Boltzmann equation in r2SCAN+U run on MnVF4 (No. 10), temperature: 300 (remark: without scattering by spins) finished: orientation-averaged phonon thermal conductivity at T = 300 K from r²SCAN+U Boltzmann transport calculations = 5.58 W/mK, lattice thermal conductivity κ_l along the lowest-conductivity direction, calculated with r²SCAN+U at 300 K = 2.92 W/mK, r2SCAN+U anisotropy ratio (max/min) of the lattice thermal conductivity at 300 K = 3.1
HSEsol run on Rb4LiSn8TeI2Cl17 (P1) finished: calculated SOC-corrected band gap = 2.69 eV, density = 3.61 g cm⁻³, E_compound − E_competing phases = 41 meV atom⁻¹
r2SCAN+rVV10 run on Sc2TeS2 (No. 71) finished: modulus of rigidity = 34 GPa, Young's modulus (Y) = 85 GPa
PBEsol run on La6CuCd2 (P-62m) finished: magnetic moment per atom = 0.0 μB per atom